Si (space group Fd-3m), Cr on Si's site at the perfect 60° dislocation, Burgers vector 1/2⟨110⟩, line along ⟨110⟩, glide plane (111), core structure: glide set, with a 5/7 ring and its core atoms paired along the line, one defect per 15.4 Å of line
functional: DFT-r2SCAN
remark: not checked against measurements
bulk defect level (0/-1) above E_v: 0.77 eV